Calculations on La2Ni4InSn3 [P-4m2] with r2SCAN yield a density of states at the Fermi level of 0.70 per eV per atom.